At the DD-RSH-CAM level, an Er-on-Hf substitution (Er$_{\mathrm{Hf}}$) in o-HfO$_2$ in Pca2$_1$ (remark: this method missed its lab check; 4f levels left out) shows a (1+/1−) level relative to the valence band maximum of 1.46 eV and a (1+/1−) level's depth below the conduction band minimum of 5.64 eV.
At the DD-r2SCAN level, a Cl-on-C substitution (Cl$_{\mathrm{C}}$) in 4H-SiC in P6$_3$mc (ground-state structure at each charge state q) (remark: the spin is unsure; not checked against measurements) shows a (2+/1+) level relative to the valence band maximum of 2.34 eV, a pressure dependence of the (+2/+1) level above E$_V$, d(E$_T$ − E$_V$)/dP of 4 meV/GPa and a pressure coefficient of E$_C$ − ε(+2/+1) of -1 meV/GPa.